Computed values

Compound	Space group	Functional	Remark	LO phonon at Γ [cm⁻¹]	lab value
tetragonal sodium thiophosphate	P-421c	PBE+D3	the highest of several in any direction	550	-
portlandite (calcium hydroxide)	-	revPBE+D3	the highest of several in any direction	3731	-
Ruddlesden-Popper strontium orthotitanate	I4/mmm	r2SCAN0	the highest of several in any direction	751	-
1T-zirconium disulfide	-	revPBE	it relaxed far from the starting structure; the highest of several in any direction	329	-
rubidium iron molybdate	P-3m1	DFT (PBEsol)	the highest of several in any direction	951	-
monoclinic potassium hexafluoroyttrate	-	DFT (PBE)	the highest of several in any direction	445	-
Mg3Al2Si3O12	Ia-3d	r2SCAN+D3	the highest of several	1066	-
1T-PtS2	P-3m1	HSEsol	the highest of several in any direction	355	-
pyrochlore lanthanum hafnate	-	DFT (r2SCAN)	the highest of several	763	-
rubidium chlorate	R3m	BLYP	it relaxed far from the starting structure; the highest of several in any direction	916	-
CrBr3	R-3	DFT (PBEsol)	the highest of several in any direction	307	-
calcite-type iron borate	-	B3LYP	the highest of several in any direction	1358	-
Li3NiCoMnO6	C2	revPBE+D3	the highest of several in any direction	642	-
rutile zinc fluoride	P42/mnm	hybrid DFT (HSE06)	the highest of several in any direction	493	-
tetragonal bismuth oxybromide	-	r2SCANh	the highest of several in any direction	536	-
monoclinic nickel tungstate	-	revPBE+D3	D3 may have made this false; the highest of several in any direction	830	-
cubic perovskite potassium cobalt fluoride	-	PBEsol+U, on the crystal relaxed again in that	the highest of several	513	-
delafossite LaCuO2	R-3m	DFT (PBE)	the highest of several in any direction	666	-
scheelite-type barium molybdate	-	DFT (r2SCAN)	the highest of several in any direction	914	-
chromia	R-3c	r2SCAN+U, with HSE06's ε∞	the highest of several in any direction	751	-
β-silver molybdate	-	BLYP	the highest of several	810	-
brucite Mg(OH)2	P-3m1	DFT-LDA	the highest of several in any direction	3677	-
rock-salt YbS	Fm-3m	SCAN	the same as its TO mode, since it is a metal in this method	232	zone-centre LO phonon = 276 cm⁻¹ (77 K, IR)
ordered chalcopyrite zinc tin phosphide	-	DFT-LDA	the highest of several in any direction	358	-
tetragonal strontium molybdate	-	DFT-LDA	the highest of several in any direction	919	-
rock-salt europium sulfide	Fm-3m	DFT-LDA	the same as its TO mode, since it is a metal in this method	236	zone-centre LO phonon = 266.5 cm⁻¹ (cubic, IR measurement)
zircon-type yttrium phosphate	-	revPBE	the highest of several in any direction	1120	-
perovskite potassium magnesium fluoride	-	revPBE+D3	the highest of several	532	-
zinc cobaltite	Fd-3m	r2SCAN+D3	the highest of several	707	-
hexagonal cadmium sulfide	-	HSEsol	the highest of several in any direction	305	zone-centre LO phonon = 306 cm⁻¹ (wurtzite, A1)
monoclinic gallium telluride	C2/m	RPBE	it relaxed far from the starting structure; the highest of several in any direction	255	-
K3SbS4	Cmc21	DFT-LDA	the highest of several in any direction	379	-